First-principles data

We ran RPBE on Nb₂MoSi₂ (P4/mbm, no. 127) (compare: mixture) and found that its RPBE band gap is 0.00 eV. When Tc2Al (I4/mmm) (compare: elements) is calculated with RPBE, the RPBE band gap is 0.00 eV. When Li₃WO₄(OH) (P1̄, no. 2) (compare: mixture) is calculated with RPBE, the RPBE band gap is 3.91 eV. When CaC2 (I4/mmm) (compare: mixture) is calculated with RPBE, the RPBE band gap is 1.62 eV.